First-principles data

Li5La5Si4N12 in P-4b2 / HSE06 hybrid DFT / computed minimum direct energy gap 3.58 eV / computed band gap with SOC 3.54 eV